Computed values

According to transition-state theory on optB88-vdW//r²SCAN+rVV10 (no better than guessing on published processes), the initial uptake of bis(ethylcyclopentadienyl)ruthenium after the inhibitor acetic acid (100 Pa; a layer with a one-molecule gap in each cell wherever it stays) on bare Ru(0001) versus amorphous TiO2 with 4.1 OH per nm² (precursor at 10 Pa) (remark: r2SCAN+rVV10 missed its lab check on sticking probabilities; first steps on ideal surfaces, not a film's selectivity; one patch of a glass that a learned potential made; this approach missed its lab check on selectivity; uptake on Ru(0001) is rough; uptake on TiO2 is rough) has a decadic logarithm of the uptake rate ratio r(Ru(0001))/r(TiO<sub>2</sub>) at 250 °C of 5.2 and a decadic logarithm of the uptake rate ratio r(Ru(0001))/r(TiO<sub>2</sub>) at 350 °C of 4.4.